{"compound": "Al1 La2 Pt4 Zn3", "space_group": "P4̄m2, #115", "method": "DFT (r2SCAN)", "nearest-neighbour bond length d(Pt–Zn) [Å]": 2.53, "nearest-neighbour bond length d(Pt–Al) [Å]": 2.55, "nearest-neighbour bond length d(La–Zn) [Å]": 3.23}
{"compound": "Ca1 O4 Re1", "space_group": "Pbcn, #60", "method": "DFT (r2SCAN)", "nearest-neighbour bond length d(Re–O) [Å]": 1.81, "nearest-neighbour bond length d(Ca–O) [Å]": 2.34}
{"compound": "Ba2PtAg3In4", "space_group": "P-4m2", "method": "DFT (r2SCAN)", "nearest-neighbour bond length d(Ag–In) [Å]": 2.73, "nearest-neighbour bond length d(Pt–In) [Å]": 2.73, "nearest-neighbour bond length d(Ba–Pt) [Å]": 3.62}
{"compound": "C₁₇H₁₄S", "space_group": "P1̄, #2", "method": "r2SCAN + SOC", "r2SCAN-calculated gap including spin-orbit effects [eV]": 3.33}
{"compound": "KNdW2O8", "space_group": "C2/m", "method": "DFT (r2SCAN)", "remark": "4f levels left out", "slope of Eg versus pressure [meV/GPa]": 10.6, "calculated dE_g/d ln V [eV]": -1.05, "calculated volume deformation potential of the minimum direct band gap [eV]": -1.06, "bulk modulus B [GPa]": 98.4}
{"compound": "La1 Lu1 O3", "space_group": "R3̄, #148", "method": "r2SCAN + SOC", "valence-band spin-splitting energy [meV]": 0.00, "spin-splitting coefficient αVB [eV Å]": 0.00, "conduction-band spin splitting Δc [meV]": 0.00, "CB spin-splitting coefficient α [eV Å]": 0.00}
{"compound": "In4ICl3", "space_group": "Cmmm", "method": "r2SCAN+rVV10", "occupied Cl 3p band center relative to the valence band maximum [eV]": -3.67}
{"compound": "alpha-BaV₂(P₂O₇)₂", "method": "r2SCAN+U", "formation energy relative to the convex hull [meV per atom]": 6, "calculated density [g/cm^3]": 3.68}